baddeleyite (ZrO<sub>2</sub>), V<sub>O</sub>–Mg<sub>Zr</sub> complex, charge -1, spin 1/2, on the O site with 3 Zr at a mean 2.09 Å, about C1 symmetry, nucleus: Zr with 6 O at 2.04 to 2.26 Å, with the most spin by hybrid DFT (HSE06) (remark: hardly checked against measurements for such a metal; the orbital term is left out, and may be large; the isotropic part lacks core polarization) => axial ⁹¹Zr hyperfine coupling b (A∥ = a + 2b) -15.9 MHz
HCOOH* decomposition to CHOH* and O* on the (111) face of iridium carrying 1.9 acetylacetonate groups per square nanometer, 1.61 nm² cell, acac: acetylacetonate by harmonic transition-state theory on r2SCAN+rVV10//rev-vdW-DF2 (remark: the same calculation in rev-vdW-DF2 missed its lab check on clean surfaces' barriers) => log10 of the forward rate constant in s⁻¹ (200 °C) 1.5, log10 of the forward rate constant in s⁻¹ (300 °C) 3.2, log10 of the forward rate constant in s⁻¹ (400 °C) 4.5, log10 of the backward rate constant in s⁻¹ (300 °C, per site at unit coverages) 5.0
Si<sub>0.5</sub>Ge<sub>0.5</sub>(100) with all dimers as OH–Si–Ge–H, alternating in orientation along the row, C atom (in C4F6; bonded to 2 F and C, and to Si of the surface) of reacted hexafluorobutadiene (inserted into a surface Ge-Si bond), coverage 0.82 per nm² by PBEsol ΔSCF on r2SCAN+rVV10 geometries (remark: not checked against measurements; one random arrangement of the alloy; other products may be lower) => core-level C 1s binding-energy shift (relative to C bonded to 2 F and C in gaseous C4F6) -2.93 eV
adsorbate-free β-Ga<sub>2</sub>O<sub>3</sub>(010) surface, band of the antisymmetric Mo-O stretch of O bonded to Ga and Mo (mixed with the Ga-O stretch of O bonded to Ga and Mo; one mode per cell) at the reacting site after the step MoO2Cl2 → MoO2Cl* + Cl*, 1.4 nm² cell by r2SCAN+rVV10 (remark: other bonds also changed, which the equation doesn't show; the product may have lower forms) => mean length of the stretching bonds 1.812 Å, Cartesian force constant between the bond's two atoms (along the bond) 27.1 eV/Å², share of the named motion in the band 78 %
amorphous In-Ga-Zn-O (In:Ga:Zn = 2:1:1), O atom (bonded to 1 In and 2 Ga; 2.57 Å from the defect) at interstitial H (charge -1; as a hydroxyl; nearest metals Ga at 2.2 Å, Zn at 2.3 Å, In at 2.4 Å, In at 3.0 Å and In at 3.0 Å) by HSE06 on r2SCAN geometries (remark: such values missed their lab check; a learned potential made the glass; it may ionize in a larger cell; metals trap two of the electrons, and in HSE06 such forms are almost never as stable as charge +1) => quadrupole coupling C_Q of ¹⁷O 5.74 MHz
(2×2) phase of fcc-site O on Pt(111) at 1/4 ML coverage, C atom (in C9H9O3Ru; bonded to 3 H and C) of the adsorbed product of the step Ru(dmbd)(CO)3 → C9H9O3Ru* + H* (Ru(dmbd)(CO)3 dissociates at a C-H bond of one of the diene's methyls; dmbd = 2,3-dimethylbutadiene), coverage 0.94 per nm² by r2SCAN on r2SCAN+rVV10 geometries (remark: the program warned about the relaxation's electronic state; the product may have lower forms) => Bader charge of C (ground state) 0.06 e, Bader charge of C (with the core hole, counting its charge) -1.13 e, adsorbate's gain of Bader electrons with the core hole (which overstates the charge transfer) 0.63
amorphous Ga-Zn oxide (Ga:Zn = 2:1), O atom (bonded to 2 Ga and 1 Zn; 3.76 Å from the defect) at interstitial H (charge +1; as a hydroxyl; nearest metals Ga at 2.5 Å, Ga at 2.6 Å, Ga at 2.7 Å, Zn at 2.9 Å and Ga at 2.9 Å) by DFT (r2SCAN) (remark: not checked against measurements; a learned potential made the glass; includes a lasting rearrangement of the glass; without the cell's charged background, about 0.2 eV higher per unit of positive charge; with the core hole its sign may differ) => initial-state O 1s binding-energy shift (relative to its element's mean in the defect-free film) 0.27 eV, initial-state O 1s binding-energy shift (relative to the same atom without the defect) 0.15 eV
amorphous CaMgSi<sub>2</sub>O<sub>6</sub> with one added Mg atom, charge +2, Fermi level at mid-gap, mean over cells' lowest sites by HSE06 on r2SCAN geometries (remark: not checked against measurements; a learned potential made the glass) => solution energy (against a free Mg atom) -4.49 eV
reaction Al(EtCp)(CH3)* → Al(EtCp)* + CH3* on Al/Co-terminated CoAl(110) by harmonic transition-state theory on RPBE//rev-vdW-DF2 (remark: an adsorbate's ring lies on the surface, and has nearly left its metal; a much lower path may exist) => log10 of the forward rate constant in s⁻¹ (200 °C) -6.1, log10 of the forward rate constant in s⁻¹ (300 °C) -3.0, log10 of the forward rate constant in s⁻¹ (400 °C) -0.9
gaseous NiBr2, name: nickel dibromide by G0W0@ωB97X-D3(BJ)//ωB97X-D3(BJ) (remark: not checked against measurements) => binding energy of occupied level 13 (counted from the highest, with levels of like energy grouped) 24.0 eV, binding energy of occupied level 14 (counted from the highest, with levels of like energy grouped) 24.2 eV
ordered Hf<sub>0.5</sub>Zr<sub>0.5</sub>O<sub>2</sub> (Cmmm, No. 65), Mn<sub>i</sub> by DD-RSH-CAM (remark: a lower state may be missing; less sure for a partly filled d or f shell; this method missed its lab check) => transition level above valence band (+4/+3) 1.37 eV, transition level below conduction band (+4/+3) 5.15 eV, transition level above valence band (+3/+2) 3.04 eV, transition level below conduction band (+3/+2) 3.49 eV, transition level above valence band (+2/+1) 5.38 eV, transition level below conduction band (+2/+1) 1.14 eV
initially clean Al(110) with 8.9 F atoms added per nm², recoil ejection of AlF from the surface, kick along the outward normal to the group AlF as a whole, which has 4 Al-F and 1 Al-Al bonds to the surface and whose Al lies 1.43 Å below the highest atom, 0.90 nm² cell at 0 K, one trajectory after a recoil of 11.63 eV by r2SCAN molecular dynamics => force pulling the AlF back (at 83.23 fs) 0.89 eV/Å, force pulling the AlF back (at 106.87 fs) 1.00 eV/Å, force pulling the AlF back (at 136.94 fs) 1.00 eV/Å, force pulling the AlF back (at 190.98 fs) -0.05 eV/Å, force pulling the AlF back (at 262.85 fs) 0.32 eV/Å
GaP, Pd<sub>Ga</sub> by DD-RSH-CAM => highest stable charge 1 e
an O vacancy with added N near the interface of amorphous HfO2 on amorphous In2O3, 2.0 Å into the amorphous HfO2 from interface 1 by DFT (r2SCAN) (remark: one site in one model; a metastable level in HSE06; the same calculation in HSE06 missed its lab check) => transition level above valence band of amorphous In2O3 (0/-1) 1.09 eV
V_N near the interface of SiO<sub>2</sub> and Si<sub>3</sub>N<sub>4</sub>, with SiO<sub>2</sub> on top, 0.7 Å into the amorphous Si3N4 from interface 1 by TASK (remark: one site in one model; a metastable level in HSE06; the defect moves or rebonds away from this site; the same calculation in HSE06 missed its lab check) => transition level above valence band of amorphous Si3N4 (+1/0) 2.62 eV
gas-phase reaction CoCp(CO) + Si(OOH)(OSiH3)3 → CoH(OOSi(OSiH3)3)Cp(CO), second reactant: a molecular model of a hydroperoxide; surface modeled: silica by ωB97X-D3(BJ) => Hirshfeld charge on the Co in the product 0.12 e
α-quartz SiO<sub>2</sub>, Os<sub>Si</sub>, charge -1, spin 3/2, about C2 symmetry, nucleus: Os with 4 O at 1.93 to 1.94 Å, part of the defect and with the most spin by r2SCAN on HSE06 geometries (remark: transition-metal guests' couplings missed their lab check; the orbital term is left out, and may be large; the isotropic part lacks core polarization; in a test radical the isotropic part was over 25% off the all-electron value) => axial ¹⁸⁹Os hyperfine coupling b (A∥ = a + 2b) -10.9 MHz
clean monoclinic HfO<sub>2</sub>(001) surface, Si atom (in F3Si; bonded to 3 F, and to O of the surface) of reacted SiF4 (split into F3Si (on Hf and O) and F (on Hf)), coverage 0.95 per nm² by r2SCAN ΔSCF on r2SCAN+rVV10 geometries (remark: its lab check passed, but had no case like this; the surface is metastable, as it has a lower form; other products may be lower) => core-level Si 2p3/2 binding energy (from the vacuum level of the adsorbate-free surface, calibrated to one measured line) 110.35 eV
otherwise H-covered Ge(001)-2×1, reaction BCl2* + H* → BCl* + HCl(g) (elimination from an adsorbed fragment; the group's Cl leaves with the other site's H, and its B atom bonds to that site) at neighbouring atoms of two dimers in one row (Ge-BCl2 and Ge-H), 2.56 nm² cell by transition-state theory on ωB97M-V//r2SCAN+rVV10 (remark: not checked against measurements; a higher saddle may lie on the way) => log10 of the rate constant of crossing the barrier in s⁻¹ (300 °C) -14.0, log10 of the rate constant of crossing the barrier in s⁻¹ (400 °C) -9.9, log10 of the rate constant of crossing the barrier in s⁻¹ (500 °C) -6.9
Ta at the Σ13 (431)[-111] symmetric tilt grain boundary in fcc Cu, one solute atom per 0.98 nm² by RPBE (remark: the same calculation in r2SCAN missed its lab check) => segregation energy from a substitutional site in bulk Cu (negative if bound) (most stable site) -0.57 eV
AlH(CH<sub>3</sub>)<sub>2</sub>* → AlH(CH<sub>3</sub>)* + CH<sub>3</sub>* on Al-terminated Al<sub>3</sub>Ta(110) with 8.6 CH<sub>3</sub>O nm⁻² preadsorbed, 1.4 nm² cell by harmonic transition-state theory on r2SCAN+rVV10//rev-vdW-DF2 (remark: the same calculation in rev-vdW-DF2 missed its lab check on clean surfaces' barriers; the surface itself rearranges; the layer rearranges into a lower form than its reference; an adsorbed state may be short-lived; the layer rearranges into a higher form than its reference, and a lower one may exist; the layer has a lower arrangement that the search missed; only an estimate, as no saddle converged) => log10 of the backward rate constant in s⁻¹ (300 °C, per site at unit coverages) 3.5
the reaction Si2Cl6* → SiCl2SiCl3* + Cl* on Si-terminated CoSi2(111) precovered with 5.4 Co per nm², 1.12 nm² cell by rev-vdW-DF2 (remark: this method missed its lab check on clean surfaces' barriers; the saddle is mainly another motion than the bond's breaking) => activation barrier from the adsorbed reactant 0.05 eV, energy of the transition state relative to the gas-phase reactant -1.11 eV
6-cation-layer rutile (P42/mnm) TiO<sub>2</sub>(110) slab in vacuum, 2×1 cell, bare, doped with 1 Zn for Ti and 1 O vacancy per 38 Å² cell, dopants in the outermost cation layer by one-shot HSE06 on r2SCAN+rVV10 orbitals and geometries (remark: not checked against measurements; the k-mesh can miss a band edge) => ionisation energy (face near the dopants) 7.73 eV, ionisation energy (far face) 8.11 eV
gas-phase formation of SiH(CH<sub>3</sub>)(OCH<sub>3</sub>)<sub>2</sub> and CH<sub>4</sub> from SiH(CH<sub>3</sub>)<sub>2</sub>(OCH<sub>3</sub>) and CH<sub>3</sub>OH by protonolysis by ωB97X-D3(BJ) => reaction entropy at 298 K and 1 bar -25.5 J/(mol K), zero-point contribution to the reaction enthalpy -0.9 kJ/mol
amorphous InGaZnO4, reaction In-O + NH3 → In-NH2 + H-O of one molecule with one In-O bond, at one 2.27 Å bond picked for a low product, with the attacked In bonded to 5 O, and the leaving O to 1 Ga, 2 Zn and 1 In at angles of 90°, 95° and 118° to the bond by r2SCAN+rVV10 (remark: this method missed its lab check on reaction energies; a learned potential made the glass; other bonds change too; the search is unsure in glasses with a metal; the attacked bond doesn't fully break; includes a lasting rearrangement of the glass) => free energy of reaction (each gas at 1 bar, 25 °C) 0.37 eV, free energy of reaction (each gas at 1 bar, 400 °C) 1.02 eV, free energy of reaction (each gas at 1 bar, 900 °C) 1.86 eV
ZrC (Fm-3m, No. 225), in tension along [111], other stresses relaxed by DFT (r2SCAN) => lowest phonon frequency (over a small supercell's wavevectors without the translations, negative if imaginary, at 12.5% tensile strain) 2.45 THz, lowest phonon frequency (over a small supercell's wavevectors without the translations, negative if imaginary, at 15% tensile strain) 1.31 THz
uncoated rutile-phase SnO<sub>2</sub>(110), ordered monolayer of the thiol C12H10S (R-SH → RS* + H*, R = biphenyl-4-yl, H* on a surface anion), 2.33 molecules per nm², 1 per cell by optB88-vdW on rev-vdW-DF2 geometries (remark: this kind of calculation missed its lab check; sensitive to the slab's thickness; such changes were mostly too negative) => change in work function on coating (the step in the vacuum level, with no band bending) -1.60 eV
a-InZnO (In:Zn = 5:1), O atom (bonded to 3 In at 2.11 Å), defect-free, quenched sample 5 by LAK on r2SCAN geometries (remark: such values missed their lab check; a learned potential made the glass) => quadrupole coupling C_Q of ¹⁷O 2.90 MHz
AlN, Mg<sub>Al</sub>–Mg<sub>Al</sub> complex, charge 0, spin 1, about Cs symmetry, nucleus: N with 3 Al at 1.91 Å and 1 Mg at 2.29 Å, 3.2 Å from the atom with the most spin by hybrid DFT (HSE06) => net p spin on the atom (in its PAW sphere) 0.437 electrons
six-coordinate site of α-AlF<sub>3</sub>(01-12), reaction Al(NMe3)2* + 3 F* → Al vacancy + AlF3(NMe3)2(g) at a top Al atom (originally bonded to 6 F), 1.92 nm² cell by r2SCAN+rVV10 (remark: not checked against measurements; a state may be metastable) => desorption energy of the etch product 3.92 eV
cleavage of iodine from surface-bound SiFI₃, with SiFI₂ and I both staying adsorbed, on Mo₅Si₃(110) terminated by silicon by optB88-vdW//rev-vdW-DF2 (remark: not checked against measurements) => reaction energy (each species adsorbed separately) -1.98 eV
cubic Sc<sub>2</sub>O<sub>3</sub> (Ia-3, No. 206), Sr<sub>Sc</sub>, on the 8a site with 6 O neighbours at a mean 2.12 Å by hybrid DFT (HSE06) => distance from the Sr atom to its nearest neighbour, O (charge +1) 2.36 Å, displacement of the Sr atom from the lattice site (charge +1) 0.01 Å, distance from the Sr atom to its nearest neighbour, O (charge -1) 2.38 Å, displacement of the Sr atom from the lattice site (charge -1) 0.01 Å